First-principles data

1. the reaction SiHCl* → SiH* + Cl* on Si-terminated PtSi(011) (axes b < a < c): optB88-vdW//rev-vdW-DF2 (remark: not checked against measurements) ΔE of reaction with adsorbates at infinite separation -0.35 eV
2. zinc-blende aluminum antimonide, phosphorus-on-aluminum substitution, charge-neutral: PBEsol (partly with r2SCAN force constants) + T-matrix and Boltzmann transport (remark: the same calculation in r2SCAN missed its lab check; from a small supercell, whose images affect the defect strongly) lattice heat conductivity for 1 × 10¹⁷ defects per cubic centimetre at 300 K 40.5 W/m-K, κ_L at 300 K with 1 × 10¹⁸ defects/cm³ 38.3 W/m-K, κ_ph (T = 300 K, n_def = 1 × 10¹⁹ cm⁻³) 29.3 W/m-K, lattice thermal conductivity at 300 K for a defect concentration of 1 × 10²⁰ cm⁻³ 15.1 W/m-K, phonon thermal conductivity at 300 K and a defect density of 1 × 10²¹ cm⁻³ 4.87 W/m-K
3. Si–O bond cleavage in Si(OSiH3)(OH)2-OSiH3 (a cluster model of SiO2) by NH2O⁻ in aqueous solution, 3 added explicit waters, c(etchant) = 1 mol/L, along the associative path: PBE0-D3(BJ)/SMD//B3LYP-D4 (remark: this method missed its lab check; the change with temperature is unreliable) log10 of the Eyring rate constant per bond (s⁻¹) at 80 °C and 1 M etchant 2.9
4. a-InGaZnO (In:Ga:Zn = 1:1:4), Ga atom (neighbours O at 1.83, 1.83 and 1.85 Å; H at 1.69 Å; nearest metal Zn at 2.91 Å; 1.69 Å from the defect) at an O vacancy holding two H (charge +2; as one H on metal and a hydroxyl; the missing O was bonded to 1 Ga and 2 Zn; nearest metals Ga at 1.8 Å, Zn at 1.9 Å, Zn at 2.9 Å, Ga at 3.3 Å and Zn at 3.4 Å): HSE06 ΔSCF on r2SCAN geometries (remark: not checked against measurements; a learned potential made the glass; without the cell's charged background, about 0.2 eV higher per unit of positive charge) Ga 2p binding energy relative to the average for gallium in the defect-free film 0.56 eV